First-principles data

We ran r²SCAN on an O atom (bonded to 1 In, 1 Ga and 1 Zn; 2.76 Å from the defect) at an O vacancy holding two H (charge 0; as two H on metals; the missing O was bonded to 2 In, 1 Ga and 1 Zn; nearest metals Ga at 1.8 Å, In at 2.2 Å, In at 2.3 Å, Zn at 2.3 Å and In at 3.6 Å) in amorphous InGaZnO4 generated with a cooling rate of 270 K/ps (remark: such values missed their lab check; a learned potential made the glass) and found that its oxygen-17 quadrupolar coupling C_Q is -2.56 MHz and its electric-field-gradient (EFG) asymmetry η is 0.86.
We ran r2SCAN molecular dynamics on a PKA on the N sublattice of hexagonal AlN [P63mc] (WZ, PKA coordinated by 4 Al, 192 atoms, 0 K, [-1 0.57 0.43 0.55] recoil, 33° to a PKA→bonded neighbor vector, impact parameter b = 1.0 Å for Al 1.6 Å downrange) (remark: not checked against measurements; from the kinematics of one head-on collision with a free atom) and found that its minimum incident Xe ion energy to transfer the threshold displacement energy (any surviving defect) is 56.5 eV and its threshold electron energy for any lasting knock-on damage is 113 keV.
We ran harmonic transition-state theory on rev-vdW-DF2 on the reaction Ru(C2H5)Cp(CO)2* → Ru(C2H5)Cp(CO)* + CO* on Ru(0001) (remark: this method missed its lab check on barriers) and found that its log10(kf/s⁻¹) at 200 °C is 12.2, its log10(kf/s⁻¹) at 300 °C is 12.4, its log10(kf/s⁻¹) at 400 °C is 12.6, its log₁₀(k_−1/s⁻¹), reverse step, per site with θ = 1 for each reacting adsorbate, T = 300 °C is 5.9 and its log10 of the probability of reaction per surface impingement from the gas at 300 °C is 0.0.
When single Ca atom on S-deficient freestanding monolayer 1H-MoS2, one S atom removed from the top surface (where the adatom comes to rest after approaching the upper face) is calculated with r2SCAN+rVV10 (remark: this method missed its lab check), the height above the mid-plane of the sheet is 2.53 angstrom.
When the transformation of surface-bound Ta(NH2)Cl into surface-bound Ta(HCl)(NH) on the nitrogen-terminated (10-11) face of epsilon-TaN is calculated with harmonic transition-state theory on rev-vdW-DF2 (remark: this method missed its lab check on barriers), the log10(kf/s⁻¹) at 200 °C is -15.7, the log10(kf/s⁻¹) at 300 °C is -10.5, the log10(kf/s⁻¹) at 400 °C is -6.9 and the log₁₀ of the backward rate constant kb (s⁻¹) at 300 °C is 8.5.
We ran PBE0-D3(BJ)//ωB97X-D3(BJ) on the gas-phase dissociative electron attachment e⁻ + SiCl3(OPh) → SiCl2(OPh)⁻ + Cl (remark: not checked against measurements) and found that its thermodynamic threshold energy at 0 K is 2.01 eV.
When an O atom (bonded to 1 Si at 1.67 Å and 2 Ga at 1.88 to 1.99 Å; 0.4 Å into the amorphous SiO2 from the interface) in a stack of a-SiO2/β-Ga2O3(010) is calculated with r2SCAN ΔSCF on HSE06 geometries (remark: atoms' shifts narrowly missed their lab check; one small model of the interface; includes this model's interface dipole), the O 1s photoemission peak shift on the binding-energy scale, measured from the mean position inside the β-Ga2O3 is 0.93 eV.
When the reaction Mo(CO)5* + H2 → Mo(CO)4(H2)* + CO on amorphous WO3 with 4.1 OH per nm² (a model of tungsten's native oxide), carrying the product of Mo(CO)6 → Mo(CO)5* + CO (surface cell area 1.46 nm²) is calculated with rev-vdW-DF2//r2SCAN+rVV10 (remark: not checked against measurements; one patch of a glass that a learned potential made; the precursor's own reaction is doubtful; the reference surface relaxed to a lower form), the ΔE_rxn (separated reactants → adsorbed products) is 0.82 eV, the reaction energy including product desorption, relative to the separated reactants is 1.02 eV and the desorption energy of the gaseous by-product is 0.20 eV.